Ti [P63/mmc], in tension along [0001], other stresses relaxed by r2SCAN (remark: in r2SCAN the structure is unstable, or nearly so, even before it's strained) -> length of the most stretched Ti–Ti bond at 12.5% tensile strain 3.083 Å, length of the most stretched Ti–Ti bond at 15% tensile strain 3.124 Å, length of the most stretched Ti–Ti bond at 17.5% tensile strain 3.167 Å, length of the most stretched Ti–Ti bond at 20% tensile strain 3.211 Å, length of the most stretched Ti–Ti bond at 22.5% tensile strain 3.256 Å, length of the most stretched Ti–Ti bond at 25% tensile strain 3.304 Å